According to HSE06 (partly with r2SCAN force constants) + T-matrix and Boltzmann transport, indium at the silicon position in beta-silicon nitride (charge -1, no free-carrier scattering, averaged over directions) (remark: the same calculation in r2SCAN missed its lab check on dopants that give free carriers; the defect's scattering is probably a little low; may not be converged in the phonon mesh; this method makes the pure crystal's conductivity far too high) has a lattice contribution to the thermal conductivity at 300 K with 1 × 10¹⁷ defects per cm³ of 203 W m⁻¹ K⁻¹, a κph (T = 300 K, n_def = 1 × 10¹⁸ cm⁻³) of 192 W m⁻¹ K⁻¹, a lattice thermal conductivity κl (300 K, 1e19 defects/cm³) of 143 W m⁻¹ K⁻¹ and a lattice thermal conductivity at 300 K for a defect concentration of 1 × 10²⁰ cm⁻³ of 63.4 W m⁻¹ K⁻¹.
At the PBEsol (partly with r2SCAN force constants) + T-matrix and Boltzmann transport level, As on Ge's site in rutile GeO2 (P42/mnm) (charge +1, no free-carrier scattering, 1e20 defects/cm³, averaged over directions) (remark: the same calculation in r2SCAN missed its lab check on dopants that give free carriers; the defect's scattering is probably a little low; the change in the bonds probably reaches beyond the atoms calculated) shows a lattice thermal conductivity κL at 300 K for a boundary mean free path of 20 nm of 13.5 W m⁻¹ K⁻¹, a lattice thermal conductivity κL at 300 K for a boundary mean free path of 100 nm of 24.2 W m⁻¹ K⁻¹ and a lattice thermal conductivity κL at 300 K for a boundary mean free path of 1000 nm of 36.2 W m⁻¹ K⁻¹.